DFT results

HISS run on α-bismuth, silver on a lattice site, 1 out of 32 finished: electronic density of states near the Fermi level (within about 0.4 eV) = 0.227 states/eV per atom
HSE06 hybrid DFT run on Al11NbTi4 in P4mm finished: electronic density of states near the Fermi level (within about 0.4 eV) = 0.312 states/eV per atom
vdW-DF3-opt1 run on gold in Fm-3m finished: electronic density of states near the Fermi level (within about 0.4 eV) = 0.290 states/eV per atom
r2SCAN meta-GGA run on VZr6Sb2 in P31m finished: electronic density of states near the Fermi level (within about 0.4 eV) = 0.815 states/eV per atom
DFT (PBEsol) run on LaAu2Ge2 in I4/mmm, neutral Au vacancy, 25-atom cell finished: electronic density of states near the Fermi level (within about 0.4 eV) = 0.327 states/eV per atom
r²SCAN+rVV10 run on NbMo2VSe8 in P-6m2 finished: electronic density of states near the Fermi level (within about 0.4 eV) = 0.287 states/eV per atom, spin polarization P close to the Fermi level = 0.50 %, largest local magnetic moment (spin contribution) = 1.133 μ_B
r2SCAN meta-GGA run on GaRhIrTi in I-4m2, tungsten replacing titanium, 1 out of 8 finished: electronic density of states near the Fermi level (within about 0.4 eV) = 0.327 states/eV per atom
HSE06 hybrid DFT run on Ta3B4 in Immm, Sc substituting for Ta (7-fold site), 1 in 15 finished: electronic density of states near the Fermi level (within about 0.4 eV) = 0.205 states/eV per atom